First-principles data

- orthorhombic SnSi3O8 (#71), neutral Sn-on-Si antisite defect (4-fold site), 36-atom supercell, elemental reference states: PBE energy of formation 3.8 eV
- tetragonal Sr2TiTaO6 (#123), neutral O-site vacancy (next to 2 Ti), 30-atom supercell, elemental reference states: vdW-DF-C09 (remark: doubtful: it includes the strain energy of another functional's geometry) energy of formation 7.1 eV
- trigonal Cd3S2Te (#156), neutral Te-site vacancy, -3% biaxial strain in the (0001) plane of the ordered structure, 24-atom supercell, referenced to the pure elements: SevenNet-l3i5 (machine-learned potential) energy of formation 0.7 eV
- rock-salt ScN (Fm-3m), neutral N vacancy, 32-atom cell, N-rich: PBE energy of formation 3.3 eV
- orthorhombic LaGa2 (#65), neutral O interstitial, Ga-rich chemical potentials, 24 atoms per supercell, biaxial ε∥ = -2.4% in (11-20): r2SCAN (remark: doubtful: it includes the strain energy of another functional's geometry) energy of formation -3.7 eV
- tetragonal Zr3GeO8 (#121), neutral Zr-site vacancy (4-fold site), 24-atom supercell, elemental reference states: SevenNet-0 (machine-learned potential) energy of formation 15.8 eV
- hexagonal ZrMoSe4 (#187), neutral O interstitial, 24-atom supercell, elemental reference states: r2SCAN+rVV10 energy of formation -2.5 eV
- Ta2NbAl9 (C2/m), neutral N interstitial, 36-atom cell, from the pure elements: LDA energy of formation 0.0 eV
- cubic aluminium antimonide (#216), neutral Al-on-Sb antisite defect, 32-atom supercell, Al-rich conditions: PET-OMat-S (machine-learned potential) energy of formation 1.9 eV
- monoclinic Si8C7Ge (#6), neutral C-site vacancy (site 1 of 7), 32-atom supercell, elemental reference states: optB88-vdW (remark: doubtful: it includes the strain energy of another functional's geometry) energy of formation 2.7 eV
- HfTaC2 (R-3m), neutral C vacancy (next to 6 Hf), 32-atom cell, from the pure elements: r2SCAN energy of formation 2.0 eV
- orthorhombic Si2CGe (#26), neutral Ge-on-Si antisite defect (site 1 of 2), 32-atom supercell, elemental reference states: r2SCAN (remark: doubtful: it includes the strain energy of another functional's geometry) energy of formation 0.6 eV
- tetragonal columbium carbide (#139), neutral C-site vacancy, Nb-rich chemical potentials, 32 atoms per supercell, biaxial ε∥ = -0.8% in (001): MACE-MPA-0 (machine-learned potential) energy of formation -1.3 eV
- tetragonal potassium tetrafluoroaurate(III) (#140), neutral F self-interstitial, 24-atom supercell, elemental reference states: SevenNet-l3i5 (machine-learned potential) energy of formation -0.2 eV
- Ti2AlN (P63/mmc), neutral C interstitial, 32-atom cell, from the pure elements: MACE-MPA-0 (machine-learned potential) energy of formation 0.8 eV
- tetragonal HfZrGe2O8 (#82), neutral Zr-on-Ge antisite defect (site 1 of 2), 24-atom supercell, elemental reference states: SevenNet-0 (machine-learned potential) energy of formation -4.3 eV
- tetragonal copper monoxide (#131), neutral O-site vacancy, 32-atom supercell, Cu-rich conditions: PBEsol energy of formation 0.9 eV
- trigonal TaWS2Se2 (#156), neutral Ta-site vacancy, 24-atom supercell, elemental reference states: TPSS (remark: doubtful: it includes the strain energy of another functional's geometry) energy of formation 4.3 eV
- Ti2CN (R-3m), neutral N-on-C antisite, 28-atom cell, from the pure elements: PBE energy of formation -1.7 eV
- rhombohedral NaLiNb2O6 (#146), neutral Nb-on-Na antisite defect, 40-atom supercell, elemental reference states: r2SCAN energy of formation 2.3 eV
- tetragonal Pb2MoWO8 (#82), neutral Pb-site vacancy (site 2 of 2), 24-atom supercell, elemental reference states: PET-OMAD-S (machine-learned potential) energy of formation 5.1 eV
- TaW2Si6 (C2/m), neutral Si vacancy (next to 5 Si, 3 Ta and 2 W), 27-atom cell, from the pure elements: r2SCAN+SOC (remark: doubtful: it includes the strain energy of another functional's geometry) energy of formation 2.8 eV
- rhombohedral ZrTiN2 (#166), neutral O interstitial, 28-atom supercell, elemental reference states: MACE-MPA-0 (machine-learned potential) energy of formation 0.2 eV
- hexagonal WMoTe4 (#187), neutral Te-site vacancy (next to 3 W), 24-atom supercell, elemental reference states: LDA (remark: doubtful: it includes the strain energy of another functional's geometry) energy of formation 3.5 eV
- monoclinic Ti4VCrC4 (#12), neutral Ti-site vacancy (site 1 of 2), 30-atom supercell, elemental reference states: LDA energy of formation 4.5 eV
- trigonal InGa3P3As (#156), neutral P-on-As antisite defect, 32-atom supercell, elemental reference states: PBE energy of formation -0.1 eV
- monoclinic ScInNb2O8 (#3), neutral In self-interstitial, 24-atom supercell, elemental reference states: SevenNet-0 (machine-learned potential) energy of formation 4.0 eV
- Ga8Se5S3 (P3m1), neutral Se-on-S antisite (site 1 of 3), 48-atom cell, from the pure elements: r2SCAN+D4 energy of formation 0.2 eV
- tetragonal MoGeSi (#107), neutral Si-site vacancy, 27-atom supercell, elemental reference states: PET-OMat-S (machine-learned potential) energy of formation 1.8 eV
- triclinic CoNiSi4 (#2), neutral Si self-interstitial, 36-atom supercell, elemental reference states: PBE (remark: doubtful: it includes the strain energy of another functional's geometry) energy of formation 4.2 eV
- rhombohedral Nb2CN (#166), neutral C-on-N antisite defect, 28-atom supercell, elemental reference states: PET-OMAD-S (machine-learned potential) energy of formation 1.4 eV
- trigonal SnGe15 (#156), neutral Sn self-interstitial, 48-atom supercell, Sn-rich conditions: LAK (remark: doubtful: it includes the strain energy of another functional's geometry) energy of formation 4.8 eV